DFT results

cubic ScN (space group Fm-3m), decohesion between adjacent (100) planes, cut between atomic planes 2.25 Å apart, with Sc and N outermost on both sides | DFT-r2SCAN | areal density of broken bonds: 19.8 per nm² | elastic stiffness C′_33 (x′_3 along the plane normal): 416 GPa